Simulation summary

| crystal | space group | functional | result |
|---|---|---|---|
| Pt2NiSi | Fmmm | r²SCAN | unscreened Drude ħω_p 2.51 eV; lowest bare plasma energy over all polarisations 2.23 eV; lowest plasmon energy 18.62 eV; fraction of incident sunlight absorbed by an opaque specimen 42 %; luminous transmittance of a 10 nm thick film 18 %; hyperbolic spectral bandwidth Δ(ħω) 0.00 eV |
| Ag$_{2}$RhMg$_{4}$ | R$\bar{3}$m | r²SCAN | unscreened Drude ħω_p 5.62 eV; lowest bare plasma energy over all polarisations 4.95 eV; lowest plasmon energy 10.52 eV; plasmonic quality factor −ε$_{1}$/ε$_{2}$ at 633 nm 0.69; fraction of incident sunlight absorbed by an opaque specimen 30 %; luminous transmittance of a 10 nm thick film 29 % |
| YHgPb2 | P4/mmm | r²SCAN | unscreened Drude ħω_p 6.93 eV; lowest bare plasma energy over all polarisations 6.38 eV; lowest plasmon energy 12.45 eV; plasmonic quality factor −ε$_{1}$/ε$_{2}$ at 633 nm 0.71; fraction of incident sunlight absorbed by an opaque specimen 26 %; luminous transmittance of a 10 nm thick film 22 % |
| In$_{2}$Rh$_{2}$Ba | C2/m | r²SCAN | unscreened Drude ħω_p 2.77 eV; lowest bare plasma energy over all polarisations 2.36 eV; lowest plasmon energy 10.15 eV; plasmonic quality factor −ε$_{1}$/ε$_{2}$ at 633 nm 0.28; fraction of incident sunlight absorbed by an opaque specimen 40 %; luminous transmittance of a 10 nm thick film 27 % |
| InRu$_{2}$NiSc$_{4}$ | R$\bar{3}$m | r²SCAN | unscreened Drude ħω_p 3.87 eV; lowest bare plasma energy over all polarisations 3.66 eV; lowest plasmon energy 13.53 eV; fraction of incident sunlight absorbed by an opaque specimen 43 %; luminous transmittance of a 10 nm thick film 36 %; hyperbolic spectral bandwidth Δ(ħω) 0.00 eV |
| Mg$_{6}$LaSr | Amm2 | r²SCAN | unscreened Drude ħω_p 3.20 eV; lowest bare plasma energy over all polarisations 3.11 eV; lowest plasmon energy 10.18 eV; plasmonic quality factor −ε$_{1}$/ε$_{2}$ at 633 nm 0.90; fraction of incident sunlight absorbed by an opaque specimen 31 %; luminous transmittance of a 10 nm thick film 36 % |
| Y2Ni2Sn3 | Cmcm | r²SCAN | unscreened Drude ħω_p 2.53 eV; lowest bare plasma energy over all polarisations 2.33 eV; lowest plasmon energy 14.32 eV; fraction of incident sunlight absorbed by an opaque specimen 48 %; luminous transmittance of a 10 nm thick film 27 %; hyperbolic spectral bandwidth Δ(ħω) 0.00 eV |
| Ti$_{6}$As$_{2}$O | C2/m | r²SCAN | unscreened Drude ħω_p 2.69 eV; lowest bare plasma energy over all polarisations 1.98 eV; lowest plasmon energy 18.70 eV; plasmonic quality factor −ε$_{1}$/ε$_{2}$ at 633 nm 0.02; fraction of incident sunlight absorbed by an opaque specimen 44 %; luminous transmittance of a 10 nm thick film 22 % |